Within HSE06+D3(BJ), TiNbS4 (space group P2/m) (remark: doubtful: it includes the strain energy of another functional's geometry) is found to have an energy relative to the composition-weighted average of TiS<sub>2</sub> and NbS<sub>2</sub> in their P-3m1 forms of 11.72 meV per atom.